Simulation summary

film of Sr(0001) on BAs(110) / r2SCAN+rVV10 / shortest nearest-neighbor distance across the interface: 2.72 Å / interface dipole potential: -2.25 eV